When interstitial nitrogen in GaN (charge state +2, C1 symmetry, close to Cs) is calculated with PBEsol at r2SCAN's lattice, the d(N–N) at the defect is 1.200 Å.